Calculations on the (110) surface of Co4SnS8 [F-43m] (ending in half a plane of S over Co, half a plane of S and Co2SnS4) with r²SCAN yield a surface energy of 0.63 J/m².